DFT results

DFT (PBE) predicts that a sheet of MoWTe4 (+1.5% biaxial strain in its plane) has an EA of 3.7 eV.
DFT (PBEsol) gives a sheet of HgSnCl4 an EA of 5.1 eV.
r2SCAN+rVV10 gives a sheet of W2S3Se (remark: doubtful) an EA of 3.6 eV.
DFT (LDA) predicts that a 2D slab of dibismuth tritelluride (+1.5% biaxial strain in its plane) has an EA of 4.8 eV.
HSE06@PBE gives a 2D slab of WMo3S8 an EA of 3.8 eV.
hybrid DFT (HSE06) predicts that a 2D slab of WSSe (+1.5% uniaxial strain along a shortest lattice vector) (remark: doubtful) has an EA of 3.2 eV.
hybrid DFT (HSE06) predicts that a 2D slab of In3SbTe6 (on the lattice of Bi3SbTe6) (remark: doubtful) has an EA of 4.8 eV.
revPBE gives a 2D slab of GeBi2Te4 (+1% uniaxial strain in its plane, at right angles to a shortest lattice vector) (remark: doubtful) an EA of 4.3 eV.